Simulation summary

When Y4Ti3NiO12 in P-1 is calculated with r²SCAN+rVV10 (remark: not the ground state; doubtful: it includes the strain energy of another functional's geometry), the energy of mixing ΔE_mix (reference states: YTiO3 and YNiO3, both in space group Pnma) is -94.20 meV per atom.

When Y2TiNiO6 in P21/c is calculated with r²SCAN+rVV10 (remark: doubtful: it includes the strain energy of another functional's geometry), the energy of mixing ΔE_mix (reference states: YTiO3 and YNiO3, both in space group Pnma) is -199.1 meV per atom.